* ruthenium adatom on Ru(0001) with preadsorbed phosphorus at an areal density of 5.9 P atoms/nm², 1.02 nm² cell: r2SCAN+rVV10//rev-vdW-DF2 (remark: the same calculation in rev-vdW-DF2 missed its lab check on clean surfaces; the surface itself rearranges) formation energy with respect to Ru(s) 0.30 eV, weakening of adsorption relative to the clean surface (positive if weaker) -1.07 eV
* N_O defect in amorphous InGaZnO4 with a low mass density of 5.53 g cm⁻³, at an O site originally bonded to Ga at 1.86 Å, Zn at 1.96 Å, In at 2.11 Å, Fermi level at the conduction band minimum, against ½N2 and ½O2: DD-PBE0 (remark: a learned potential made the glass; not checked against measurements, and a related check on crystals missed; one site in one model) formation energy in charge state +1 5.91 eV, formation energy in charge state -1 3.24 eV
* H adatom on Mo(110) precovered with 1.1 C6H6 per nm², 1.75 nm² cell: rev-vdW-DF2 (remark: this method missed its lab check on clean surfaces) formation energy relative to H2(g) -0.73 eV